Compound  Method  Remark  Magnetic moment [μB/atom]
body-centered cubic tantalum  rev-vdW-DF2  -  0.00
tolbachite (copper(II) chloride)  PBE+D3  in its own antiferromagnetic order  0.00